Calculations on Sb diffusion by exchange with a vacancy in cubic HfC (Fm-3m) (on C's site, paired with a vacancy of C) with optB86b-vdW on r2SCAN geometries (remark: not checked against measurements) yield a solute–vacancy binding energy (positive = attractive) of 0.19 eV.